{"compound": "intermetallic HfNi₄Au", "space_group": "No. 216", "system": "neutral gold-on-nickel antisite (Au_{Ni}), 24-site supercell", "method": "N12", "DOS within ~0.4 eV of EF [states/eV per atom]": 0.648}
{"compound": "ordered Cs₀.₅Na₀.₅CdSb", "space_group": "No. 164", "system": "antimony-site arsenic (As_{Sb}), on 1 of 8 sublattice sites", "method": "DFT-PBEsol", "DOS within ~0.4 eV of EF [states/eV per atom]": 0.141}
{"compound": "zirconium nickel antimonide (Zr₅NiSb₃)", "space_group": "No. 193", "method": "AM05", "DOS within ~0.4 eV of EF [states/eV per atom]": 0.688}
{"compound": "PtTe", "space_group": "R-3m", "method": "optB88-vdW", "DOS within ~0.4 eV of EF [states/eV per atom]": 0.459}
{"compound": "intermetallic EuZn₁₁", "space_group": "No. 141", "system": "zinc-site nickel (Ni_{Zn}) (site 1 of 3), on 1 of 22 sublattice sites", "method": "DFT-r2SCAN", "DOS within ~0.4 eV of EF [states/eV per atom]": 0.712, "spin polarization near the Fermi level [%]": 66.01, "total spin moment per cell [μ_B]": 13.95, "maximum local spin moment [μ_B]": 6.842}
{"compound": "intermetallic NbIr₂Rh", "space_group": "No. 123", "system": "niobium-site tantalum (Ta_{Nb}), 12.5% Ta-doped", "method": "DFT-PBEsol", "DOS within ~0.4 eV of EF [states/eV per atom]": 0.463}
{"compound": "scandium niobium boride (ScNb₂B₆)", "space_group": "No. 162", "method": "DFT (LDA)", "DOS within ~0.4 eV of EF [states/eV per atom]": 0.230}
{"compound": "TiMoAl4", "space_group": "I-4m2", "system": "Mn substituting for Mo, 1 in 4", "method": "DFT-PBEsol", "DOS within ~0.4 eV of EF [states/eV per atom]": 0.589, "spin polarization near the Fermi level [%]": -4.81, "total spin moment per cell [μ_B]": 2.446, "maximum local spin moment [μ_B]": 2.587}
{"compound": "intermetallic La₃NiAl₅", "space_group": "No. 189", "system": "aluminum-site tin (Sn_{Al}) (6-fold site), 20% Sn-doped", "method": "DFT-PBEsol", "DOS within ~0.4 eV of EF [states/eV per atom]": 0.647}
{"compound": "intermetallic LaScCu₄", "space_group": "No. 191", "method": "DFT-PBEsol", "DOS within ~0.4 eV of EF [states/eV per atom]": 0.686}
{"compound": "intermetallic Pd₂Al", "space_group": "No. 62", "method": "vdW-DF2", "DOS within ~0.4 eV of EF [states/eV per atom]": 0.347}
{"compound": "intermetallic AuSn", "space_group": "No. 62", "system": "(001) face, d_slab = 8.3 Å", "method": "HSEsol", "DOS within ~0.4 eV of EF [states/eV per atom]": 0.359}
{"compound": "Zr₃PdNiCuAl₃", "space_group": "No. 174", "system": "neutral nickel-on-zirconium antisite (Ni_{Zr}), 27-site supercell", "method": "DFT-PBEsol", "DOS within ~0.4 eV of EF [states/eV per atom]": 0.656}
{"compound": "yttrium palladium gold boride (YPd₃AuB)", "space_group": "No. 191", "system": "yttrium-site lutetium (Lu_{Y}) (18-fold site), on 1 of 6 sublattice sites", "method": "r2SCAN+SOC", "DOS within ~0.4 eV of EF [states/eV per atom]": 0.365}
{"compound": "hafnium telluride (Hf₃Te₂)", "space_group": "No. 139", "system": "hafnium-site titanium (Ti_{Hf}) (10-fold site), 16.7% Ti-doped", "method": "DFT (LDA)", "DOS within ~0.4 eV of EF [states/eV per atom]": 0.688}
{"compound": "Ti2C", "space_group": "I41/amd", "system": "Ga substituting for Ti, 1 in 16", "method": "DFT-r2SCAN", "DOS within ~0.4 eV of EF [states/eV per atom]": 0.528}
{"compound": "IrCoSi", "space_group": "P4/nmm", "system": "Ag substituting for Ir, 1 in 8", "method": "HLE17", "remark": "doubtful: a missing or small moment may come from starting with too little spin, or none", "DOS within ~0.4 eV of EF [states/eV per atom]": 0.981}
{"compound": "Cu2ZnSnSeTe3", "space_group": "Cm", "method": "DFT-PBEsol", "DOS within ~0.4 eV of EF [states/eV per atom]": 0.164}
{"compound": "C15 TaCo₂", "space_group": "No. 227", "system": "cobalt-site antimony (Sb_{Co}), on 1 of 16 sublattice sites", "method": "DFT-PBEsol", "DOS within ~0.4 eV of EF [states/eV per atom]": 1.313, "total spin moment per cell [μ_B]": 0.001, "maximum local spin moment [μ_B]": 0.000}
{"compound": "nickel copper oxide (NiCu₂O₄)", "space_group": "No. 70", "method": "DFT-r2SCAN", "DOS within ~0.4 eV of EF [states/eV per atom]": 0.312, "spin polarization near the Fermi level [%]": -67.16, "maximum local spin moment [μ_B]": 1.752}
{"compound": "Cu4GaGe", "space_group": "Imma", "method": "DFT-HSE06", "DOS within ~0.4 eV of EF [states/eV per atom]": 0.184}
{"compound": "hafnium titanium gallium antimonide (Hf₃Ti₇Ga₃Sb₃)", "space_group": "No. 189", "system": "neutral antimony vacancy (V_{Sb}), 32-site supercell", "method": "DFT-PBEsol", "DOS within ~0.4 eV of EF [states/eV per atom]": 0.898}
{"compound": "In₂GaTe₂Se", "space_group": "No. 5", "system": "selenium-site chlorine (Cl_{Se}), on 1 of 5 sublattice sites", "method": "DFT-r2SCAN", "DOS within ~0.4 eV of EF [states/eV per atom]": 0.352}
{"compound": "calcium copper sulfide (CaCu₃S₃)", "space_group": "No. 148", "system": "calcium-site barium (Ba_{Ca}), on 1 of 8 sublattice sites", "method": "OFR2", "DOS within ~0.4 eV of EF [states/eV per atom]": 0.655}